amorphous InGaZnO4 (cooled at 3 K/ps), O atom (bonded to 1 In, 1 Ga and 2 Zn; 3.31 Å from the defect) at an O vacancy (charge 0; the missing O was bonded to 1 In, 1 Ga and 1 Zn; nearest metals Ga at 1.5 Å, Zn at 1.8 Å, In at 1.8 Å, In at 3.4 Å and Zn at 3.4 Å); r2SCAN meta-GGA (remark: such values missed their lab check; a learned potential made the glass); quadrupole coupling C_Q of ¹⁷O 2.81 MHz; field-gradient asymmetry η 0.25
reaction 5 Ni(acac)2(g) + 13 Al(C2H5)3(g) → Ni5Al3(s) + 10 Al(C2H5)2(acac)(g) + 19 C2H4(g) + 19/2 H2(g), acac: acetylacetonate; ωB97M-V with measured sublimation enthalpies and rev-vdW-DF2's formation energy of the solid (remark: this method missed its lab check); reaction enthalpy at 298 K -13.66 eV
the reaction SiCl2CH3* → SiClCH3* + Cl* on Ir(111); harmonic transition-state theory on optB88-vdW//rev-vdW-DF2 (remark: the same calculation in rev-vdW-DF2 missed its lab check on barriers); log10 of the forward rate constant in s⁻¹ (200 °C) 8.4; log10 of the forward rate constant in s⁻¹ (300 °C) 9.1; log10 of the forward rate constant in s⁻¹ (400 °C) 9.6; log10 of the backward rate constant in s⁻¹ (300 °C, per site at unit coverages) 6.6
protolysis reaction TiBr₄(g) + CH₃CH(CH₃)OH(g) → Ti(CH₃CH(CH₃)O)Br₃(g) + HBr(g); PBE0-D3(BJ)//ωB97X-D3(BJ) (remark: the same calculation in ωB97M-V missed its lab check on activation energies); activation enthalpy at 298 K (from separated reactants, singlet path) 5.1 kJ/mol
the reaction AlH2(iPr-amd)* → AlH(iPr-amd)* + H* on Al/Co-terminated CoAl(110), iPr-amd: N,N'-diisopropylacetamidinate; rev-vdW-DF2 (remark: this method missed its lab check); activation barrier from the adsorbed reactant 0.04 eV; energy of the transition state relative to the gas-phase reactant -3.89 eV
Mn substituting for Ru at the Σ3 (112)[1-10] symmetric tilt grain boundary in CsCl-type RuAl, 2.29 solute atoms per nm²; DFT (PBEsol); magnetic moment of the Mn solute 2.97 μB
Si(100)-(2×1) surface with one NH₂ and one H per dimer (all NH₂ on the same side of the dimer row), etch step (*Si)2(*SiH)Si(NH2) + H2O(g) + H2O(g) → (*Si)(*SiH)Si(NH2)(OH) + *SiH + H2O(g) (H2O breaking the Si-Si back bond, with a second H2O as the proton's relay), simulation box with 1.18 nm² in-plane area; HSE06-D3(BJ)//r2SCAN+rVV10 (remark: its k-points omit Γ, so the gap may be too wide); lowest unoccupied level of the slab (after the step, with any gaseous product gone, relative to vacuum) -2.77 eV
gas-phase reaction Be(NEt2)2 → BeH(NEt2) + EtN=CHMe; transition-state theory on PBE0-D3(BJ) (remark: not checked against measurements; the saddle lies below the separated products); log10 of the high-pressure rate constant in s⁻¹ (200 °C) -5.2; log10 of the high-pressure rate constant in s⁻¹ (300 °C) -2.0; log10 of the high-pressure rate constant in s⁻¹ (400 °C) 0.2
Ge(111) surface with H termination, reaction SiH3(g) + H* → SiH4(g) (abstraction by a radical) at a surface Ge atom, slab model with a 1.25 nm² lateral cell; rev-vdW-DF2//r2SCAN+rVV10 (remark: not checked against measurements; its electronic state is in doubt); reaction energy (from the separated reactants to the adsorbed products, before desorption) -1.10 eV; desorption energy of the gaseous product 0.15 eV
reaction Cu(P(CH3)3)(Cp)* → Cu(Cp)* + P(CH3)3* on Al-terminated θ-CuAl2(001); r2SCAN+rVV10//rev-vdW-DF2 (remark: this method puts whole depositions too far uphill); reaction energy (each species adsorbed separately) -0.61 eV
gaseous ZnH(OtBu), name: (tert-butoxo)hydridozinc; ωB97M-V without VV10//ωB97X-D3(BJ) (remark: not checked against measurements); mean static electronic polarizability 11.9 Å³
clean Mo(110) surface, H2 adsorbed on a full inhibitor layer of methoxytrimethylsilane (bound by SiMe3(OMe) → SiC4H11O* + ½ H2; 2.6 per nm²), 1.54 nm² supercell, gas pressure 10 Pa; transition-state theory on rev-vdW-DF2//r2SCAN+rVV10 (remark: r2SCAN+rVV10 missed its lab check on layers' densities and losses; the adsorbed molecule has a nearly broken bond); log10 of the equilibrium fractional coverage by the intact molecule, ignoring reactions (250 °C) -6.0
SiCl adsorbed on Si-terminated CoSi2(111) precovered with 16.1 Si per nm², 1.12 nm² cell; RPBE//rev-vdW-DF2 (remark: the same calculation in rev-vdW-DF2 missed its lab check on clean surfaces); formation energy (against SiH4(g), HCl(g) and H2(g)) -0.53 eV; change in adsorption energy from the clean surface (positive if weaker) 0.66 eV
C15 Ir₂La, crystal structure from r2SCAN; r2SCAN + Boltzmann transport with a constant mean free path (remark: this method missed its lab check; the bands' parts of the mean Hall coefficient nearly cancel, so unequal scattering could change even its sign); apparent carrier density from the size of the mean Hall coefficient at 295 K 2.02 ×10²² cm⁻³; Hall mobility at 295 K per nm of mean free path 0.994 cm²/(V s)
gas-phase reaction SeH2 + H2O → SeH(OH) + H2; ωB97M(2)//PBE0-D3(BJ) (remark: not checked against measurements); reaction enthalpy at 298 K 128.4 kJ/mol
gaseous HfCl3(NH3), name: amminetrichlorohafnium; ωB97M-V//ωB97X-D3(BJ); Hf 5d share of the extra electron's orbital in the relaxed anion 55 %; Hf 6s share of the extra electron's orbital in the relaxed anion 35 %; share of the extra electron's orbital in the relaxed anion that lies outside the free atoms' occupied shells 6 %; root-mean-square radius of the extra electron's orbital in the relaxed anion 2.1 Å
reaction MoBr₂(CO)₂(g) + e⁻ → MoBr(CO)₂⁺(g) + Br(g) + 2e⁻; ωB97M-V//ωB97X-D3(BJ) (remark: not checked against measurements; a ground state's spin is unsure); thermochemical threshold energy at 0 K 11.08 eV
non-crystalline AlOF, reaction Al* + 3 F* + 2 Sn(acac)2(g) → Al vacancy + AlF(acac)2(g) + 2 SnF(acac)(g) at a top Al atom (originally bonded to 4 F and 2 O), with surface reconstruction, 1.39 nm² surface cell; ωB97M-V//r2SCAN+rVV10 (remark: r2SCAN+rVV10 missed its lab check on which materials etch; one site of one small amorphous model); overall reaction energy per atom removed 3.92 eV
nitrided SiO₂ on the (11-20) face of 4H-SiC, O atom (bonded to 2 Si at 1.61 to 1.63 Å with an angle of 156°; 5.4 Å into the amorphous SiO2 from the interface) in a stack; HSE06 ΔSCF (remark: atoms' shifts narrowly missed their lab check; one small model of the interface); core-level O 1s binding-energy shift (relative to the mean line inside the amorphous SiO2) 0.14 eV
F/NH-terminated β-Si₃N₄(0001) (6.0 F/nm², 6.0 NH/nm²), reaction Si* + F* + Hhfac(g) → Si(hfac)* + HF(g) at a top Si atom (originally bonded to 3 N and 1 F), periodic surface cell, 1.50 nm² in area; HSE06-D3(BJ)//r2SCAN+rVV10 (remark: not checked against measurements); reaction energy of the ligand's uptake 0.63 eV
4H-SiC [P63mc], Se on C's site, on the hexagonal site of C, net spin 1 μB at charge +1 and 0 μB at charge 0; HISS (remark: such values missed their lab check); emission width at 0 K (hole capture at charge 0) 0.53 eV
individual Au atom on the (111) surface of Ag; transition-state theory on r2SCAN+rVV10 (remark: this method missed its lab check on barriers); rate per path of hopping in the easiest direction (25 °C) 5.3e+10 s⁻¹
tetragonal Mo₅Si₃; r2SCAN meta-GGA (remark: not checked against measurements); electron-phonon coupling constant λ 0.492; transport electron-phonon coupling constant λ_tr (along a) 0.473; transport electron-phonon coupling constant λ_tr (along c) 0.483; logarithmic average phonon energy ω_log 22.3 meV
surface reaction AlBrCl₂* → AlBrCl* + Cl* on the Al-terminated γ-TiAl(110) surface; RPBE//rev-vdW-DF2; activation barrier from the adsorbed reactant 0.21 eV; energy of the transition state relative to the gas-phase reactant -1.03 eV